crystal  symmetry  system  theory  heat of solution of tellurium on the carbon sublattice [eV]  ΔH_sol(Te on C site) at saturation [eV]  misfit volume of substitutional tellurium on the carbon sublattice [Å^3]
NbTi3C2  R-3m  Te as a dilute alloying solute  DFT-r2SCAN  2.23  4.00  15.5
TaTiC2  P4/mmm  Te as a dilute alloying solute  DFT-r2SCAN  5.58  6.17  20.2